DFT results

At the MACE-MPA-0 (machine-learned potential) level, FeMn$_2$Ni [P4/mmm, #123] (on the lattice of FePt2Ni) shows a shear modulus (Hill average) of 37.52 GPa, a Young's modulus (Hill average) of 92.06 GPa, an elastic constant C11 of 90.24 GPa, an elastic constant C12 of 26.34 GPa, an elastic constant C13 of 51.29 GPa and an elastic constant C33 of 67.35 GPa.

According to PBE+D3(BJ), Se$_2$Zr [P$\bar{3}$m1, #164] has a shear modulus (Hill average) of 26.57 GPa, a Young's modulus (Hill average) of 63.75 GPa, an elastic constant C11 of 110.7 GPa, an elastic constant C12 of 22.03 GPa, an elastic constant C13 of 8.61 GPa and an elastic constant C33 of 48.26 GPa.

At the GGA-PBEsol level, AlGa$_2$O$_6$Sc [R3, #146] shows a shear modulus (Hill average) of 93.95 GPa, a Young's modulus (Hill average) of 244.9 GPa, an elastic constant C11 of 370.2 GPa, an elastic constant C12 of 173.2 GPa and an elastic constant C13 of 121.7 GPa.

According to MACE-MPA-0+D3(BJ) (machine-learned potential), PTaO4 [Cmmm] has a shear modulus (Hill average) of 85.04 GPa, a Young's modulus (Hill average) of 218.2 GPa, a Poisson's ratio (Hill average) of 0.283, a longitudinal speed of sound in a polycrystal of 6.061 km/s, a transverse speed of sound in a polycrystal of 3.334 km/s and an elastic Debye temperature of 513.9 K.